First-principles data

[r2SCAN on HSE06 geometries] sinoite (disilicon dinitride oxide), B_Si–O_N center, charge +1, spin 1/2, about C1 symmetry, nucleus: O with 2 Si at 1.61 to 1.66 Å, 2.73 Å from the atom with the most spin (remark: in a test radical the isotropic part was over 25% off the all-electron value): isotropic ¹⁷O hyperfine coupling a = -8.50 MHz, axial ¹⁷O hyperfine coupling b (A∥ = a + 2b) = -4.89 MHz
[RPBE//r2SCAN+rVV10] β-Si₃N₄(0001) surface with 6.0 NH₂/nm² and 6.0 NH/nm², reaction N-SiHCl2* + H → N-SiCl2* + H2 (hydrogen abstraction by a radical; following N-H* + SiHCl3 → N-SiHCl2* + HCl; the grafted Si is bonded to one NH of the surface), computational cell spanning 1.50 nm^2 (remark: not checked against measurements): reaction energy (from the separated reactants to the separated products) = -0.80 eV, reaction energy (from the separated reactants to the adsorbed products, before desorption) = -0.78 eV, desorption energy of the gaseous product = -0.02 eV
[r2SCAN on HSE06 geometries] 4H-silicon carbide, Ga_Si–Ga_Si center, 4H polytype, q = -1, S = 1/2, Si(h)–Si(h) pair, ≈Cs point group: net spin on all the C atoms = 0.92 electrons, net spin on all the Ga atoms = 0.05 electrons, net spin on all the Si atoms = 0.03 electrons
[r2SCAN+rVV10] OCH₃-terminated α-cristobalite SiO₂(101) (4.9 OCH₃/nm²), surface C atom (bonded to 3 H, and to C of the adsorbate; 1.7 Å above the adsorbate-free surface's top heavy atom) beside reacted GaMe3 (split into C2H6Ga (on O) and C2H6 (with CH3 from the slab, with no bond to the surface)), adsorbed at a surface density of 0.61 × 10¹⁴ per cm² (remark: other products may be lower): bond length C-H = 1.09 Å, bond length C-C (to the adsorbate) = 1.52 Å
[r2SCAN with semicore states] a-Ga-Zn-O (cation ratio Ga:Zn = 5:1), Ga atom (bonded to 5 O at 1.89 to 2.00 Å), defect-free, melt-quenched sample 6 (remark: such values missed their lab check; a learned potential made the glass): quadrupole coupling C_Q of ⁷¹Ga = 13.4 MHz
[RPBE on r2SCAN geometries] ZrC (zirconium carbide) (Fm3̄m), Mgᵢ center (remark: not checked against measurements): solution energy (against bulk Mg) = 6.88 eV
[harmonic transition-state theory on optB88-vdW//rev-vdW-DF2] elementary step cyclo[CCH(O)CH₂CH₂CCHCHCH₂]* + O* -> cyclo[CCH(O)CH₂CH₂CCHCHCH]* + OH* on the Rh(100) surface (remark: the same calculation in rev-vdW-DF2 missed its lab check on barriers): log10 of the forward rate constant in s⁻¹ (200 °C, per site at unit coverages) = 2.0, log10 of the forward rate constant in s⁻¹ (300 °C, per site at unit coverages) = 3.9, log10 of the forward rate constant in s⁻¹ (400 °C, per site at unit coverages) = 5.3, log10 of the backward rate constant in s⁻¹ (300 °C, per site at unit coverages) = 1.1
[HSE06 (partly with r2SCAN force constants) + T-matrix and Boltzmann transport] monoclinic ZrO2 (P21/c), H on O's site, threefold O site, charge -1, no free-carrier scattering, 1e20 defects/cm³ (remark: the same calculation in r2SCAN missed its lab check on dopants that give free carriers; the change in the bonds probably reaches beyond the atoms calculated; the host's anharmonic force constants fit less well than usual): mean phonon-defect scattering rate from the mass change alone (1.5 THz) = 0.014 ns⁻¹, mean phonon-defect scattering rate from the mass change alone (2 THz) = 0.043 ns⁻¹, mean phonon-defect scattering rate from the mass change alone (3 THz) = 0.24 ns⁻¹, mean phonon-defect scattering rate from the mass change alone (4 THz) = 3.3 ns⁻¹, mean phonon-defect scattering rate from the mass change alone (6 THz) = 9.2 ns⁻¹, mean phonon-defect scattering rate from the mass change alone (8 THz) = 22 ns⁻¹